Relaxed structures from a DFT study of interstitial H next to interstitial H in ZnS (F-43m)

They can include metastable forms, forms that only their symmetry keeps from distorting, and reference structures, such as a clean host or a free molecule. Many lattices were held, and may come from another functional. Learned potentials proposed many of the starting structures, and made any amorphous part.

A supercell with the defect (2 H, 32 S and 32 Zn atoms), relaxed in r2SCAN:
66
Lattice="0 10.7803 0 -10.7803 0 0 0 0 10.7803" pbc="T T T"
Zn -0.003 5.387 0.003
Zn -8.086 8.084 0.002
S -9.433 1.348 1.339
S -4.043 1.347 1.307
S -1.347 4.042 1.347
S -6.754 4.06 1.329
S -9.432 6.738 1.344
S -4.042 6.738 1.344
S -6.738 9.435 1.346
S -1.329 9.417 1.329
Zn -10.771 2.697 2.694
Zn -5.432 2.707 2.656
Zn -8.092 5.395 2.699
Zn -2.694 5.392 2.694
Zn -10.777 8.076 2.699
Zn -5.395 8.079 2.693
Zn -8.099 10.775 2.693
Zn -2.656 10.765 2.656
H -4.04 0.976 4.037
S -6.778 1.35 4.041
S -1.306 1.347 4.043
H -4.05 1.718 4.048
S -9.433 4.052 4.042
S -4.043 4.068 4.043
S -6.74 6.739 4.042
S -1.344 6.738 4.042
S -9.432 9.424 4.042
S -4.04 9.409 4.04
Zn -8.099 2.698 5.395
Zn -2.657 2.706 5.431
Zn -10.777 5.396 5.389
Zn -5.396 5.394 5.396
Zn -8.091 8.077 5.389
Zn -2.693 8.079 5.395
Zn -10.769 10.774 5.395
Zn -5.43 10.768 5.429
S -9.432 1.348 6.744
S -6.738 4.042 6.738
S -9.432 6.739 6.74
S -4.042 6.739 6.74
S -1.346 9.435 6.738
S -4.041 1.35 6.778
S -1.33 4.06 6.754
S -6.753 9.418 6.753
Zn -8.093 0 8.093
Zn -10.776 2.692 8.094
Zn -5.395 2.698 8.099
Zn -8.086 5.388 8.086
Zn -2.699 5.395 8.092
Zn -5.389 8.078 8.091
Zn -0.003 8.084 8.086
Zn -2.693 10.775 8.099
S -6.744 1.348 9.432
S -1.34 1.348 9.433
S -9.432 4.048 9.432
S -4.042 4.052 9.433
S -6.74 6.739 9.432
S -1.344 6.738 9.432
S -9.432 9.43 9.431
S -4.042 9.425 9.432
Zn -10.775 0 10.775
Zn -8.094 2.692 10.775
Zn -2.695 2.697 10.771
Zn -5.389 5.396 10.777
Zn -2.699 8.076 10.777
Zn -5.395 10.775 10.77

A supercell with the defect (2 H, 32 S and 32 Zn atoms), relaxed in HSE06:
66
Lattice="0 10.7803 0 -10.7803 0 0 0 0 10.7803" pbc="T T T"
Zn -0.004 5.387 0.004
Zn -8.085 8.086 0.003
S -9.433 1.348 1.34
S -4.043 1.346 1.31
S -1.347 4.041 1.347
S -6.756 4.061 1.329
S -9.432 6.738 1.343
S -4.042 6.737 1.346
S -6.738 9.435 1.346
S -1.328 9.415 1.328
Zn -10.77 2.697 2.695
Zn -5.433 2.707 2.655
Zn -8.092 5.398 2.699
Zn -2.695 5.39 2.695
Zn -10.776 8.074 2.699
Zn -5.394 8.082 2.693
Zn -8.099 10.775 2.694
Zn -2.655 10.764 2.655
H -4.039 0.975 4.036
S -6.776 1.35 4.041
S -1.309 1.346 4.043
S -9.433 4.054 4.042
S -4.044 4.061 4.044
S -6.738 6.739 4.042
S -1.346 6.737 4.042
S -9.432 9.422 4.042
S -4.04 9.415 4.04
H -4.054 1.719 4.052
Zn -8.099 2.699 5.394
Zn -2.656 2.707 5.432
Zn -10.776 5.398 5.389
Zn -5.395 5.392 5.395
Zn -8.091 8.075 5.389
Zn -2.693 8.082 5.394
Zn -10.768 10.774 5.394
Zn -5.43 10.768 5.43
S -9.432 1.348 6.744
S -6.738 4.042 6.738
S -9.432 6.739 6.741
S -4.042 6.739 6.738
S -1.346 9.435 6.738
S -4.041 1.35 6.776
S -1.329 4.061 6.755
S -6.754 9.417 6.754
Zn -8.093 0.001 8.094
Zn -10.774 2.692 8.095
Zn -5.394 2.699 8.099
Zn -8.085 5.387 8.085
Zn -2.699 5.398 8.091
Zn -5.389 8.075 8.091
Zn -0.003 8.086 8.085
Zn -2.694 10.775 8.099
S -6.744 1.348 9.432
S -1.34 1.348 9.433
S -9.433 4.048 9.432
S -4.042 4.054 9.433
S -6.741 6.739 9.432
S -1.343 6.738 9.432
S -9.432 9.429 9.432
S -4.042 9.423 9.432
Zn -10.773 0.001 10.773
Zn -8.095 2.692 10.774
Zn -2.695 2.697 10.77
Zn -5.389 5.398 10.776
Zn -2.699 8.074 10.776
Zn -5.394 10.774 10.768

A supercell with the defect (2 H, 32 S and 32 Zn atoms), relaxed in PBEsol:
66
Lattice="0 10.7803 0 -10.7803 0 0 0 0 10.7803" pbc="T T T"
Zn -0.004 5.386 0.004
Zn -8.085 8.085 0.003
S -9.433 1.348 1.339
S -4.043 1.346 1.31
S -1.347 4.041 1.347
S -6.754 4.06 1.33
S -9.431 6.738 1.342
S -4.042 6.737 1.344
S -6.738 9.436 1.345
S -1.328 9.416 1.328
Zn -10.771 2.696 2.696
Zn -5.429 2.706 2.658
Zn -8.092 5.396 2.698
Zn -2.694 5.391 2.694
Zn -10.776 8.074 2.698
Zn -5.396 8.079 2.691
Zn -8.101 10.775 2.694
Zn -2.657 10.762 2.657
H -4.02 0.966 4.019
S -1.31 1.346 4.043
S -6.778 1.351 4.04
S -9.433 4.053 4.042
S -4.044 4.066 4.044
S -6.739 6.739 4.041
S -1.344 6.737 4.042
S -9.432 9.423 4.042
S -4.039 9.41 4.038
H -4.083 1.732 4.082
Zn -8.101 2.698 5.394
Zn -2.658 2.705 5.429
Zn -10.776 5.397 5.39
Zn -5.397 5.395 5.397
Zn -8.091 8.077 5.39
Zn -2.691 8.079 5.396
Zn -10.768 10.774 5.394
Zn -5.424 10.771 5.424
S -9.432 1.349 6.744
S -6.738 4.042 6.738
S -9.431 6.739 6.74
S -4.041 6.739 6.739
S -1.345 9.436 6.738
S -4.04 1.351 6.777
S -1.33 4.06 6.753
S -6.751 9.42 6.751
Zn -8.092 0 8.092
Zn -10.775 2.692 8.095
Zn -5.394 2.698 8.101
Zn -8.085 5.387 8.085
Zn -2.699 5.396 8.092
Zn -5.39 8.077 8.09
Zn -0.003 8.085 8.085
Zn -2.694 10.775 8.101
S -6.744 1.349 9.432
S -1.34 1.348 9.433
S -9.432 4.048 9.432
S -4.042 4.053 9.433
S -6.74 6.739 9.431
S -1.342 6.738 9.431
S -9.431 9.43 9.43
S -4.042 9.423 9.432
Zn -10.773 0 10.773
Zn -8.095 2.692 10.775
Zn -2.696 2.696 10.771
Zn -5.39 5.397 10.776
Zn -2.699 8.074 10.776
Zn -5.394 10.774 10.768

A supercell with the defect (2 H, 32 S and 32 Zn atoms), relaxed in RPBE:
66
Lattice="0 10.7803 0 -10.7803 0 0 0 0 10.7803" pbc="T T T"
Zn -0.005 5.385 0.004
Zn -8.084 8.086 0.003
S -9.433 1.348 1.34
S -4.043 1.346 1.31
S -1.347 4.04 1.347
S -6.757 4.064 1.326
S -9.432 6.738 1.342
S -4.042 6.738 1.346
S -6.737 9.436 1.345
S -1.324 9.412 1.324
Zn -10.771 2.697 2.695
Zn -5.435 2.711 2.653
Zn -8.092 5.398 2.7
Zn -2.695 5.39 2.694
Zn -10.776 8.072 2.699
Zn -5.395 8.081 2.692
Zn -8.1 10.774 2.693
Zn -2.651 10.757 2.651
H -4.022 0.978 4.021
S -1.31 1.346 4.043
S -6.778 1.35 4.04
S -9.433 4.054 4.042
S -4.044 4.064 4.044
S -6.738 6.739 4.041
S -1.346 6.737 4.042
S -9.432 9.423 4.042
S -4.039 9.412 4.039
H -4.081 1.72 4.082
Zn -8.1 2.699 5.394
Zn -2.653 2.711 5.435
Zn -10.776 5.399 5.389
Zn -5.396 5.393 5.395
Zn -8.091 8.075 5.388
Zn -2.692 8.081 5.395
Zn -10.768 10.774 5.394
Zn -5.43 10.765 5.43
S -9.432 1.349 6.744
S -6.737 4.042 6.737
S -9.431 6.739 6.741
S -4.041 6.739 6.738
S -1.346 9.436 6.737
S -4.04 1.35 6.778
S -1.326 4.064 6.757
S -6.754 9.416 6.754
Zn -8.093 0.001 8.093
Zn -10.774 2.691 8.096
Zn -5.394 2.699 8.1
Zn -8.085 5.387 8.085
Zn -2.7 5.398 8.092
Zn -5.388 8.075 8.091
Zn -0.003 8.086 8.084
Zn -2.694 10.774 8.1
S -6.744 1.349 9.432
S -1.34 1.348 9.433
S -9.432 4.049 9.432
S -4.042 4.054 9.433
S -6.741 6.739 9.431
S -1.342 6.738 9.431
S -9.431 9.429 9.43
S -4.042 9.423 9.432
Zn -10.772 0.001 10.772
Zn -8.096 2.691 10.774
Zn -2.696 2.696 10.771
Zn -5.389 5.399 10.775
Zn -2.7 8.072 10.775
Zn -5.394 10.774 10.768
